Computed values

According to PBEsol on HSE06 geometries, Si incorporated on the Ga sublattice paired with Si incorporated on the Ga sublattice in zinc-blende GaP (charge +1, spin 1/2, about C2v symmetry, nucleus: P with 1 Si at 2.27 Å and 3 Ga at 2.37 to 2.39 Å, 2.27 Å from the atom with the most spin, mean of 2 alike) (remark: the isotropic part lacks core polarization; in a test radical the isotropic part was over 25% off the all-electron value) has an isotropic ³¹P hyperfine coupling a of 221 MHz and an axial ³¹P hyperfine coupling b (A∥ = a + 2b) of 11.2 MHz.
At the r2SCAN on HSE06 geometries level, Ge incorporated on the P sublattice in zinc-blende InP (charge 0, spin 1/2, about C1 symmetry, nucleus: P with 4 In at 2.55 to 2.57 Å, 4.25 Å from the atom with the most spin) (remark: sensitive to the k-mesh; the isotropic part lacks core polarization) shows an isotropic ³¹P hyperfine coupling a of 22.6 MHz and an axial ³¹P hyperfine coupling b (A∥ = a + 2b) of 16.7 MHz.